Calculated properties

monoclinic hafnium oxide (space group P2_1/c), copper–calcium complex (Cu_i–Ca_Hf), charge +2, spin 1/2, about C1 symmetry, nucleus: Ca with 7 O at 2.18 to 2.39 Å and 1 Cu at 2.56 Å, part of the defect, 2.37 Å from the atom with the most spin by DD-PBE0 on HSE06 geometries => quadrupole coupling constant e²qQ/h of ⁴³Ca -2.50 MHz, net unpaired spin inside the atomic Voronoi polyhedron 0.007 electrons
α-alumina (space group R-3c), hafnium–calcium complex (Hf_Al–Ca_Al), charge +1, spin 1/2, about C1 symmetry, nucleus: Ca with 6 O at 2.06 to 2.41 Å, part of the defect, 4.07 Å from the atom with the most spin by DD-PBE0 on HSE06 geometries => quadrupole coupling constant e²qQ/h of ⁴³Ca -5.95 MHz, net unpaired spin inside the atomic Voronoi polyhedron 0.015 electrons
beta-Ga2O3 (space group C2/m), Ca on Ga's site next to Cl on O's site, charge +1, spin 1/2, on the O site with 3 Ga at a mean 1.91 Å and the Ga site with 6 O at a mean 2.00 Å, about C1 symmetry, nucleus: Ca with 5 O at 2.11 to 2.36 Å and 1 Cl at 2.55 Å, part of the defect, 2.36 Å from the atom with the most spin by HSE06 (remark: the sign means little, as η is near 1) => quadrupole coupling constant e²qQ/h of ⁴³Ca -4.19 MHz, EFG asymmetry parameter η 0.94